Calculated properties

GGA-PBEsol predicts that sarcopside-type Ni3O8P2 (under uniaxial strain of +3% in the [010] direction, other dimensions fixed) has a maximum atom-resolved spin moment of 1.619 μ_B, a ΔE vs. the undeformed cell of 5.874 meV per atom and a uniaxial stress σ (positive in tension) of 6.488 GPa.
GGA-PBE predicts that GaIn3N6Sc2 in P4mm has an average volume per atom of 12.1 Å^3/atom.
GGA-PBEsol gives C6Si5Sn in Cm an electron band mass of 0.30 m_0.
rev-vdW-DF2 predicts that ordered W0.5Mo0.5SeTe in P-6m2 has an average volume per atom of 22.9 Å^3/atom.
LAK predicts that Co2NiSi2 in P3m1 has a density of electronic states g(E) within roughly 0.2 eV on either side of the Fermi level of 0.667 states/eV per atom.
GLLB-SC gives Mg2Cd3Hg3Te8 in P222 a direction-averaged hole mass m_h (harmonic mean) of 0.192 m_0.
HSE06@PBE gives F6K3Mo in Fm-3m (under 10 GPa pressure) a net spin moment of 0.30 μB per atom.
r²SCAN+rVV10 predicts that WReS2Se2 in Pm (remark: doubtful: it includes the strain energy of another functional's geometry) has a formation energy per atom of -0.54 eV per atom.